First-principles data

Compound & Space group & Method & Remark & Alloy formation enthalpy from the Amm2 parent compounds HfTiSi$_4$ and ZrTiSi$_4$ [meV per atom] \\
\hline
HfSi$_8$Ti$_2$Zr & Cm, monoclinic & DFT-LDA & doubtful: it includes the strain energy of another functional's geometry & 0.198 \\